Cu₂NiSc₃ (#123)
functional: optB88-vdW
density of electronic states g(E) within roughly 0.2 eV on either side of the Fermi level: 0.771 states/eV per atom

B19 RhMo, uniaxial ε_[010] = +2.4%, ε⊥ = 0
functional: hybrid DFT (HSE06)
density of electronic states g(E) within roughly 0.2 eV on either side of the Fermi level: 0.623 states/eV per atom
average Fermi velocity: 6.013 10⁵ m/s
uniaxial tensile stress (negative in compression): 12.42 GPa

InLa₇ (#225), +3% uniaxial strain parallel to [110]
functional: HISS
density of electronic states g(E) within roughly 0.2 eV on either side of the Fermi level: 1.155 states/eV per atom
strain energy: 1.586 meV atom⁻¹
uniaxial tensile stress (negative in compression): 0.599 GPa

Pd₂Mn (#12)
functional: BEEF-vdW
remark: not the ground state
density of electronic states g(E) within roughly 0.2 eV on either side of the Fermi level: 0.419 states/eV per atom
DOS spin polarization near EF: -17.81 %
max. atomic spin moment ms: 3.996 μB
measured: Pd2Mn (orthorhombic, Pnma): ordered moment 4 μB (powder, for Mn, sample with 32 at% Mn, neutron diffraction)

InZnTi₄C₂ (#187)
functional: DFT (PBEsol)
density of electronic states g(E) within roughly 0.2 eV on either side of the Fermi level: 0.626 states/eV per atom
arithmetic mean of the Voigt and Reuss shear moduli: 74.79 GPa
modulus of elasticity (Hill average): 189.4 GPa
stiffness matrix element C11: 293.2 GPa
stiffness matrix element C12: 81.05 GPa
stiffness matrix element C13: 58.47 GPa

Co₂YP₂ (#139), under biaxial strain of -2.4% in the (100) plane, other dimensions fixed
functional: hybrid DFT (HSE06)
density of electronic states g(E) within roughly 0.2 eV on either side of the Fermi level: 0.198 states/eV per atom
DOS spin polarization near EF: 15.77 %
max. atomic spin moment ms: 0.994 μB
strain energy: 21.82 meV atom⁻¹
average in-plane stress (tensile positive): -11.40 GPa

Pt3GeSi2 (Cm), on the lattice of Pt3PdSi2
functional: vdW-DF3-opt2
density of electronic states g(E) within roughly 0.2 eV on either side of the Fermi level: 0.371 states/eV per atom

In₂HfTi₃ (#123)
functional: r2SCAN+SOC
density of electronic states g(E) within roughly 0.2 eV on either side of the Fermi level: 0.856 states/eV per atom

AuPdRhZr (#47), +0.8% uniaxial strain parallel to [010]
functional: SOGGA
density of electronic states g(E) within roughly 0.2 eV on either side of the Fermi level: 0.182 states/eV per atom
average Fermi velocity: 3.787 10⁵ m/s
strain energy: 0.618 meV atom⁻¹
uniaxial tensile stress (negative in compression): 1.602 GPa

ZnNi₂FeN (#123)
functional: DFT (LDA)
density of electronic states g(E) within roughly 0.2 eV on either side of the Fermi level: 0.948 states/eV per atom
DOS spin polarization near EF: -10.54 %
max. atomic spin moment ms: 1.552 μB

TiRh5 (Cmmm), at 10 GPa
functional: vdW-DF3-opt2
density of electronic states g(E) within roughly 0.2 eV on either side of the Fermi level: 1.041 states/eV per atom

WNb₄CN₄ (#187)
functional: r2SCAN-L
density of electronic states g(E) within roughly 0.2 eV on either side of the Fermi level: 0.254 states/eV per atom

Nb₆GePt (#200)
functional: DFT (LDA)
remark: doubtful: the average over energy may be far from the value at the Fermi level itself, and can even change the other way
density of electronic states g(E) within roughly 0.2 eV on either side of the Fermi level: 1.533 states/eV per atom

W₂N (#194), under biaxial strain of +1.6% in the (0001) plane, other dimensions fixed
functional: OFR2
density of electronic states g(E) within roughly 0.2 eV on either side of the Fermi level: 0.666 states/eV per atom
strain energy: 15.66 meV atom⁻¹
average in-plane stress (tensile positive): 12.90 GPa

Nb₃TiC₂P₂ (#156)
functional: DFT (PBEsol)
density of electronic states g(E) within roughly 0.2 eV on either side of the Fermi level: 0.280 states/eV per atom
arithmetic mean of the Voigt and Reuss shear moduli: 154.3 GPa
modulus of elasticity (Hill average): 379.0 GPa
stiffness matrix element C11: 389.6 GPa
stiffness matrix element C12: 118.8 GPa
stiffness matrix element C13: 168.0 GPa

SnGe (#187), +0.75% uniaxial strain parallel to [0001]
functional: DFT (r2SCAN)
density of electronic states g(E) within roughly 0.2 eV on either side of the Fermi level: 0.024 states/eV per atom
strain energy: 0.579 meV atom⁻¹
uniaxial tensile stress (negative in compression): 0.882 GPa

PdPtAl₂ (#123)
functional: r2SCAN+rVV10
density of electronic states g(E) within roughly 0.2 eV on either side of the Fermi level: 0.314 states/eV per atom
average Fermi velocity: 9.787 10⁵ m/s

CoYP₂ (#119)
functional: optB88-vdW
density of electronic states g(E) within roughly 0.2 eV on either side of the Fermi level: 0.715 states/eV per atom
average Fermi velocity: 3.180 10⁵ m/s

ZnNiRuY₂ (#44)
functional: rev-vdW-DF2
density of electronic states g(E) within roughly 0.2 eV on either side of the Fermi level: 0.666 states/eV per atom

NbRh3 (Pm-3m), +3% biaxial strain in the (110) plane
functional: hybrid DFT (HSE06)
density of electronic states g(E) within roughly 0.2 eV on either side of the Fermi level: 0.388 states/eV per atom
average Fermi velocity: 6.540 10⁵ m/s
strain energy: 44.95 meV atom⁻¹
average in-plane stress (tensile positive): 15.80 GPa

Sn₂Si₃C₄Ge (#156), +0.5% uniaxial strain parallel to [112̄0]
functional: hybrid DFT (HSE06)
density of electronic states g(E) within roughly 0.2 eV on either side of the Fermi level: 0.080 states/eV per atom
strain energy: 0.300 meV atom⁻¹
uniaxial tensile stress (negative in compression): 1.070 GPa

SnHfS₂ (#166)
functional: DFT (PBEsol)
density of electronic states g(E) within roughly 0.2 eV on either side of the Fermi level: 0.431 states/eV per atom
average Fermi velocity: 7.056 10⁵ m/s
arithmetic mean of the Voigt and Reuss shear moduli: 20.21 GPa
modulus of elasticity (Hill average): 54.42 GPa
stiffness matrix element C11: 112.2 GPa
stiffness matrix element C12: 35.59 GPa

TaMoN2 (Pmn21)
functional: LAK
density of electronic states g(E) within roughly 0.2 eV on either side of the Fermi level: 0.487 states/eV per atom

AuMgNaF₆ (#149)
functional: DFT (r2SCAN)
remark: doubtful: a missing or small moment may come from starting with too little spin, or none
density of electronic states g(E) within roughly 0.2 eV on either side of the Fermi level: 1.122 states/eV per atom